{"compound": "KNa3Al4Si4O16", "space_group": "P63", "method": "r2SCAN", "energy offset between the first and second valence bands [eV]": 0.00}
{"compound": "Nd₂B₅", "space_group": "C2/c", "method": "r2SCAN", "average Bader charge of Nd [e]": 1.41, "average Bader charge of B [e]": -0.56}
{"compound": "YMn₂GeSi", "space_group": "I4mm", "method": "r2SCAN", "minimum Ge–Si interatomic distance [Å]": 2.45, "minimum Mn–Si interatomic distance [Å]": 2.45, "minimum Y–Si interatomic distance [Å]": 3.11}
{"compound": "Pd₆AuSb₂", "space_group": "C2/m", "method": "r2SCAN", "worst-axis resistivity scaling figure of merit ρ0 × λ [×10⁻¹⁶ Ω m²]": 21.0}